mBEEF run on Mo4 V1 (space group R-3m) finished: theoretical band gap = 0.00 eV
HSE06 run on (010)-oriented Ag1 In1 Se1 Te1 surface (space group Cc), 4.4 Å thin film finished: theoretical band gap = 2.53 eV
LDA run on (10-10)-oriented B6 Nb2 Sc1 surface (space group P6/mmm), 4.6 Å thin film finished: theoretical band gap = 0.00 eV
HSE06 run on TaMo10 (space group C2/m), (110) surface, 4.1 Å film finished: theoretical band gap = 0.00 eV